Simulation summary

- GeSiC [P1], Vac_{Ge}× (site 1 of 4), 48-atom cell, from the pure elements: DFT-PBEsol energy of formation -0.54 eV
- Nb₅S₂ [P1̄], S_{Nb}× (13-fold site), 28-atom cell, Nb-rich: TM (remark: doubtful: it includes the strain energy of another functional's geometry) energy of formation 2.44 eV
- Ta₅C₂N₃ [Cm], Vac_{C}× (site 1 of 2), 30-atom cell, from the pure elements: DFT-PBEsol energy of formation 2.00 eV
- V₅Ru₆Si [Cmmm], Va_{V}× (next to 8 Ru and 6 V), 36-atom cell, from the pure elements: optB86b-vdW (remark: doubtful: it includes the strain energy of another functional's geometry) energy of formation 1.44 eV
- Mg₂RhSi [P6₃/mmc], Vac_{Mg}×, 32-atom cell, from the pure elements: DFT-PBEsol energy of formation 1.04 eV
- AgMnTiS₄ [Imma], Ti_{Mn}×, 28-atom cell, from the pure elements: DFT-r2SCAN (remark: doubtful: it includes the strain energy of another functional's geometry) energy of formation -1.94 eV
- NiAu₂Zn [P4/mmm], Au_{Zn}×, 32-atom cell, from the pure elements: DFT-HSE06 (remark: doubtful: it includes the strain energy of another functional's geometry) energy of formation 1.33 eV
- CeZn₅ [P6/mmm], Hᵢ×, 36-atom cell, Ce-rich: PET-OMat-S (machine-learned potential) energy of formation -0.03 eV
- Cu₄TlS₃ [P4/mmm], S_{Tl}×, 32-atom cell, from the pure elements: PET-OMat-S (machine-learned potential) energy of formation 1.39 eV
- PtAu [P6₃/mmc], Vac_{Pt}×, 48-atom cell, Pt-rich: DFT-PBEsol energy of formation 1.29 eV
- Sr₂RuGa [R3m], Vac_{Sr}× (site 1 of 2), 28-atom cell, from the pure elements: DFT-HSE06 (remark: doubtful: it includes the strain energy of another functional's geometry) energy of formation 2.07 eV
- Hf₄Se₇Te [P3m1], Vac_{Se}× (site 7 of 7), 36-atom cell, from the pure elements: SevenNet-0 (machine-learned potential) (remark: doubtful: it includes the strain energy of another functional's geometry) energy of formation 2.85 eV
- MnSb₄Se₇ [C2/m], Vac_{Sb}× (6-fold site), 36-atom cell, from the pure elements: DFT-PBEsol (remark: not the ground state; doubtful) energy of formation 1.14 eV
- ZrTa₂ [Fd3̄m], Ta_{Zr}×, 24-atom cell, Zr-rich: DFT (LDA) (remark: doubtful: it includes the strain energy of another functional's geometry) energy of formation 0.36 eV
- HfZrTa₄ [F4̄3m], Vac_{Ta}×, 24-atom cell, from the pure elements: DFT-PBEsol energy of formation 1.35 eV
- RhNi4CuAl6 [Amm2], neutral Ni vacancy (site 4 of 4), 24-atom cell, from the pure elements: r2SCAN-L (remark: doubtful: it includes the strain energy of another functional's geometry) energy of formation 1.14 eV